formula	space group	system	theory	remark	effective mass of electrons [m0]	observed
F2 Ge6 H18 N2 Pd1	C2/m	-	r2SCAN+rVV10+SOC	-	1.02	-
Xe	Fm-3m	-	rev-vdW-DF2	-	0.39	-
Pb4 S1 Se2 Te1	C2/m	ε<sub>biax</sub> = +0.75% in the (001) plane	GGA-PBEsol	doubtful	0.11	-
ilmenite-type MgGeO<sub>3</sub>	R-3	[0001] axis strained uniaxially by +1%	HSE	-	0.35	-
As2 Ca1 Li4	C2/m	cell parameters taken from CaLi<sub>4</sub>P<sub>2</sub>	GGA-PBEsol	doubtful	0.38	-
Se3 Sr2	P-1	-	HSE	-	0.33	-
Be4 Te5 Zn1	I-4m2	-	mBJ	-	0.40	-
C<sub>16</sub>H<sub>12</sub>N<sub>8</sub>O<sub>2</sub>	P-1	-	rVV10	doubtful	3.88	-
NaScTe2	R-3m	-	MS1	-	0.62	-
C2 Cu1 N3	Cmcm	-	mTASK	-	0.39	-
ZnN6	C2	+2.4% biaxial strain in the (010) plane, other dimensions held	GGA-PBEsol	doubtful	1.37	-
Ag2 Cd1 Ga2 S8 Zn3	P1	-	LDA	-	0.14	-
Pb3SSeTe	Imm2	-	BLYP	doubtful	0.17	-
O1 Zn1	P3m1	[11-20] axis strained uniaxially by -1.2%	GGA-PBEsol	-	0.12	unstrained O1 Zn1 (P63mc): electron mass = 0.23 m_e (single crystal, bare mass, nearly isotropic, cyclotron resonance)
Tl2TeCl4Br2	I4/mmm	-	LDA	-	0.38	-
Ag3 Cs2 K1 O6	C2/m	-	r²SCAN	doubtful	1.16	-
anti-Ruddlesden-Popper Sr<sub>4</sub>Sb<sub>2</sub>O	-	-	WC	-	0.20	-
BaLuTe2Br	P4/mmm	-	TASK	-	0.29	-
C<sub>2</sub>H<sub>10</sub>N<sub>2</sub>OSe<sub>3</sub>W	P2<sub>1</sub>/c	-	rSCAN	-	2.44	-
Br2 Cl2 Cs1 Lu1	R3m	-	r2SCAN+rVV10	doubtful	1.76	-
β′-MoO3	P21/c	-	GGA-PBEsol	-	0.41	-
WAlO4	C2/m	+2% biaxial strain in the (100) plane	GLLB-SC	doubtful	5.02	-
moganite (SiO<sub>2</sub>)	-	-	GGA-PBEsol	-	0.50	SiO2 (amorphous): electron mass = 0.5 m_e (film, tunnelling effective mass, thermally grown thin oxide, Fowler-Nordheim tunnelling)
O1 Sn1	I4/m	ε<sub>biax</sub> = +1.2% in the (100) plane	r2SCAN+rVV10	-	0.67	-